formula	space group	system	theory	remark	result
elpasolite cesium sodium bismuth chloride	-	(110) surface plane, against: GaAs	HSE06, with the vacuum from r2SCAN+rVV10	-	HSE06-calculated ionization energy (IE) 7.39 eV; EA (HSE06) 2.70 eV
tungsten dinitride	No. 187	(0001) surface plane	HSE06, with the vacuum from r2SCAN+rVV10	-	HSE06-calculated ionization energy (IE) 6.80 eV; electron affinity χ of the lowest-energy surface calculated with HSE06 5.13 eV
RbHo3Al10C10	No. 164	(0001) surface plane	HSE06, with the vacuum from r2SCAN	4f levels left out	HSE06-calculated ionization energy (IE) 1.88 eV; EA (HSE06) 1.15 eV
ilmenite-type sodium bismuthate(V)	-	(0001) surface plane	HSE06, with the vacuum from r2SCAN+rVV10	-	HSE06-calculated ionization energy (IE) 6.86 eV; electron affinity χ of the lowest-energy surface calculated with HSE06 4.18 eV